Calculated properties

compound & space group & case & method & remark & result \\
\hline
MgCd2ZnTe4 & R3m & - & HSE06 & - & heat of formation -0.70 eV per atom \\
Ti2PtNiGe2 & R3m & +2% strain along [0001], no Poisson relaxation & r²SCAN & doubtful & one-third of the trace of the high-frequency dielectric tensor 19.55; mean long-wavelength refractive index 4.422 \\
Sr2LaTaO6 & R-3 & at the lattice parameters of Ca2LaTaO6 & LDA & - & calculated Eg 3.79 eV \\
Sr2Pd2Au2SiGe3 & C2 & - & PBEsol & - & mean density of states in a window of roughly ±0.4 eV centred on EF 0.446 states/eV per atom; isotropic shear modulus μ (Hill approximation) 34.87 GPa; Young's modulus (Voigt–Reuss–Hill average) 92.48 GPa; highest Gamma-point phonon wavenumber of the calculated cell 301.9 cm-1; alloy formation enthalpy from the I-4m2 parent compounds SrPdAuSi2 and SrPdAuGe2 -2.709 meV atom⁻¹; Poisson's ratio νH in the Hill approximation 0.326 \\